Simulation summary

| Compound | Space group | Theory | Result |
|---|---|---|---|
| orthorhombic Zr-Al-Sn compound Zr$_2$AlSn$_3$ | Amm2 | r2SCAN | elastic constant (C44) 67.6 GPa; elastic constant (C55) 68.5 GPa; elastic constant (C66) 101 GPa |
| monoclinic CrO$_3$ (chromium oxide) | P2$_1$/c | r2SCAN+rVV10 | elastic constant (C44) 6.4 GPa; elastic constant (C55) 9.3 GPa; elastic constant (C66) 7.0 GPa; elastic constant (C15) -1.2 GPa; elastic constant (C25) -2.0 GPa; elastic constant (C35) 2.5 GPa |